Relaxed structures from a DFT study of the reaction CH3* → CH3(g) (desorption of a radical) at a surface In atom on otherwise clean InSb(110)

They can include metastable forms and reference structures, such as a clean host or a free molecule. Learned potentials proposed many of the starting structures, and made any amorphous part.

A slab (CH15In30Sb30, net moment 1 μB), relaxed in r2SCAN+rVV10 with the first 24 atoms held:
76
Lattice="13.8336 0 0 0 13.0424 0 0 0 25" pbc="T T F"
H 0 1.01 6
H 4.611 1.01 6
H 9.222 1.01 6
H 2.306 3.898 6.024
H 6.917 3.898 6.024
H 11.528 3.898 6.024
H 0 7.532 6
H 4.611 7.532 6
H 9.222 7.532 6
H 2.306 10.419 6.024
H 6.917 10.419 6.024
H 11.528 10.419 6.024
In 0 0 7.429
In 4.611 0 7.429
In 9.222 0 7.429
Sb 2.306 4.891 7.429
Sb 6.917 4.891 7.429
Sb 11.528 4.891 7.429
In 0 6.521 7.429
In 4.611 6.521 7.429
In 9.222 6.521 7.429
Sb 2.306 11.412 7.429
Sb 6.917 11.412 7.429
Sb 11.528 11.412 7.429
In 2.303 3.171 9.689
In 6.92 3.171 9.69
In 11.528 3.175 9.695
In 2.312 9.691 9.69
In 6.91 9.691 9.69
In 11.528 9.692 9.69
Sb -0.001 1.531 9.757
Sb 4.611 1.536 9.755
Sb 9.224 1.531 9.757
Sb 4.611 8.048 9.763
Sb 0.001 8.059 9.757
Sb 9.221 8.059 9.757
Sb 2.306 4.778 12.018
Sb 6.916 4.778 12.018
Sb 11.528 4.778 12.032
In 0.002 6.424 12.044
In 9.219 6.424 12.044
Sb 2.311 11.28 12.037
Sb 6.912 11.28 12.037
Sb 11.528 11.288 12.033
In 0.004 12.933 12.038
In 4.611 12.938 12.036
In 9.218 12.933 12.038
In 4.611 6.421 12.057
Sb 0.029 1.593 14.288
Sb 4.611 1.589 14.297
Sb 9.193 1.593 14.288
Sb 0.016 8.089 14.327
Sb 9.204 8.089 14.327
In 11.528 3.2 14.418
Sb 4.61 7.971 14.378
In 2.369 9.696 14.424
In 6.852 9.696 14.424
In 11.527 9.719 14.426
In 2.331 3.279 14.45
In 6.891 3.279 14.451
In 0.025 5.926 16.124
In 9.199 5.925 16.124
In 0.004 12.477 16.059
In 4.611 12.48 16.083
In 9.217 12.477 16.06
In 4.614 6.39 16.761
Sb 2.354 4.624 16.902
Sb 6.871 4.621 16.905
Sb 11.529 4.57 16.901
Sb 2.304 11.103 16.897
Sb 6.917 11.103 16.896
Sb 11.527 11.117 16.897
H 3.719 8.382 18.415
H 5.498 8.384 18.421
C 4.609 7.754 18.46
H 4.607 7.187 19.392

A slab (CH15In30Sb30, net moment 1 μB), relaxed in r2SCAN+rVV10 with the first 24 atoms held:
76
Lattice="13.8336 0 0 0 13.0424 0 0 0 25" pbc="T T F"
H 0 1.01 6
H 4.611 1.01 6
H 9.222 1.01 6
H 2.306 3.898 6.024
H 6.917 3.898 6.024
H 11.528 3.898 6.024
H 0 7.532 6
H 4.611 7.532 6
H 9.222 7.532 6
H 2.306 10.419 6.024
H 6.917 10.419 6.024
H 11.528 10.419 6.024
In 0 0 7.429
In 4.611 0 7.429
In 9.222 0 7.429
Sb 2.306 4.891 7.429
Sb 6.917 4.891 7.429
Sb 11.528 4.891 7.429
In 0 6.521 7.429
In 4.611 6.521 7.429
In 9.222 6.521 7.429
Sb 2.306 11.412 7.429
Sb 6.917 11.412 7.429
Sb 11.528 11.412 7.429
In 2.308 3.163 9.683
In 6.92 3.151 9.664
In 11.527 3.164 9.688
In 2.308 9.683 9.682
In 6.906 9.688 9.688
In 11.532 9.69 9.686
Sb 0.002 1.535 9.755
Sb 4.611 1.526 9.763
Sb 9.225 1.523 9.764
Sb 4.61 8.046 9.77
Sb -0.001 8.054 9.761
Sb 9.221 8.064 9.752
Sb 2.301 4.764 12.023
Sb 6.916 4.776 11.979
Sb 11.53 4.765 12.033
In 0.001 6.411 12.039
In 4.601 6.398 12.05
In 9.227 6.407 12.015
Sb 2.299 11.273 12.03
Sb 6.906 11.268 12.049
Sb 11.535 11.295 12.026
In 0.005 12.937 12.032
In 4.602 12.916 12.035
In 9.211 12.915 12.04
Sb 4.579 1.549 14.319
Sb 0.029 1.573 14.307
Sb 9.215 1.558 14.32
In 6.889 3.171 14.325
Sb 0.021 8.061 14.337
Sb 9.229 8.117 14.273
In 11.535 3.185 14.409
In 2.318 3.27 14.445
Sb 4.615 7.965 14.376
In 2.359 9.689 14.406
In 6.854 9.689 14.438
In 11.56 9.728 14.406
In 0.003 5.913 16.139
In 9.357 5.989 16.07
In 4.605 12.437 16.104
In 9.221 12.434 16.089
In 0.002 12.453 16.076
Sb 6.792 4.962 16.5
In 4.274 6.485 16.795
Sb 11.536 4.514 16.939
Sb 2.296 11.061 16.903
Sb 6.917 11.07 16.926
Sb 11.535 11.073 16.911
Sb 2.267 4.513 16.97
H 5.474 8.327 18.433
C 4.557 7.748 18.541
H 3.71 8.428 18.63
H 4.618 7.123 19.431
